We ran HSE06 on Mg<sub>2</sub>YZn<sub>3</sub> (P4/mmm) and found that its calculated band gap is 0.00 eV.

We ran rMS-RPBEl on TiNbGaAl (Pmmm) and found that its calculated band gap is 0.00 eV.

When CdSbP (P3m1) is calculated with optB88-vdW, the calculated band gap is 0.00 eV.

We ran v2-sregTM on BiInSb2Se6 (Cm) and found that its calculated band gap is 0.65 eV.